InGaN2 (P3m1) was studied in PBEsol (remark: without LO-TO splitting), where its highest Γ-point phonon frequency equals 646 cm⁻¹. Within PBE+D2, rutile-type silica (uniaxial [100] strain of +3%, laterally clamped) is found to have a ⟨ε_∞⟩ of 3.483. As measured, unstrained SiO2 (α-quartz, P3121) has an electronic permittivity of 2.4.